First-principles data

When Pd₄Cu₃As (I4/mmm) is calculated with DFT (r2SCAN), the mean Bader charge (Pd) is -0.22 e, the mean Bader charge (Cu) is 0.25 e and the mean Bader charge (As) is 0.12 e.

When YHfCu₂ (P4/mmm) is calculated with DFT (r2SCAN), the energy of formation is -0.15 eV/atom.

When K₃IrH₆ (Fm3̄m) is calculated with DFT (r2SCAN), the mean Bader basin volume (K) is 21.0 Å³, the mean Bader basin volume (Ir) is 21.6 Å³ and the mean Bader basin volume (H) is 10.0 Å³.

When Cs3OCl (Pnma) is calculated with r2SCAN+rVV10, the energy of formation is -1.67 eV/atom.

We ran hybrid DFT (HSE06) on Co₃O₅F (P2/m) and found that its calculated least direct gap is 0.58 eV.

When Ba₂UMg₂As₄ (C2/m) is calculated with r2SCAN+rVV10, the calculated band gap with spin-orbit coupling is 0.00 eV.

We ran r2SCAN+U on K₂TlCeCl₆ (P2₁/c) and found that its electron density of states mass is 21 m_e, its effective density of conduction states at 300 K is 2.5e+21 per cm³, its distance to the next conduction band of its spin is 0.00 eV, its distance to the conduction bottom of the other spin is 0.83 eV, its hole density of states mass is 24 m_e and its effective density of valence states at 300 K is 2.9e+21 per cm³.

When BiAuSeS (R3m) is calculated with r2SCAN+rVV10 shifted to the HSE06 gap, the refractive index at long wavelengths is 3.04, the electronic permittivity is 9.25, the refractive index at 589 nm is 3.63, the birefringence at long wavelengths is 0.217, the birefringence at 589 nm is 0.006 and the onset of direct absorption at 1 per μm is 2.16 eV.